Na2BaCaBr6 in R3 was studied in r2SCAN+rVV10, where its E_f equals -2.12 eV atom⁻¹.

Within r2SCAN meta-GGA, AlNpF6 in Fm-3m is found to have an E_f of -3.93 eV atom⁻¹.

Within r2SCAN meta-GGA, orthorhombic Nb3VMo4 intermetallic in Pmmm is found to have an E_f of -0.10 eV atom⁻¹.

Within r2SCAN+rVV10, orthorhombic BaBi2 intermetallic in Cmcm is found to have an E_f of -0.79 eV atom⁻¹.

orthorhombic calcium silver phosphide CaAg4P2 in Cmmm was studied in r2SCAN meta-GGA, where its E_f equals -0.35 eV atom⁻¹.

Within r2SCAN meta-GGA, Y3RhIn5 in P-62m is found to have an E_f of -0.72 eV atom⁻¹.

Within r2SCAN meta-GGA, hexagonal CoNi intermetallic in P-6m2 is found to have an E_f of 0.01 eV atom⁻¹.

Within r2SCAN meta-GGA, orthorhombic Pt4CuZn8 intermetallic in Pmm2 is found to have an E_f of -0.40 eV atom⁻¹.